Simulation summary

[PBEsol + defect scattering theory] Al3Y [P63/mmc] (remark: not checked against measurements; this defect holds the excess only above a site fraction of about 4e-10 at 400 °C): dilute-limit residual resistivity increase per at.% of excess Y, off-stoichiometry accommodated by Y antisites on the Al sublattice = 46.9 micro-ohm cm